Simulation summary

formula	symmetry	theory	remark	formation energy [eV/atom]
InAl2N2Sb	P3m1	DFT-r2SCAN	doubtful: it includes the strain energy of another functional's geometry	-0.26